| Crystal | Symmetry | System | Method | Calculated direct gap Eg,dir [eV] |
|---|---|---|---|---|
| tetragonal O₆SnSr₂Zr | #87 | (100) facet, 5.8 Å film | GGA-PBE | 3.044 |
| BeSiP2 | - | (11-20) film, about 11 Å thick (on the ordered crystal's own axes), with As for the outermost P | PBEsol+D3 | 0.909 |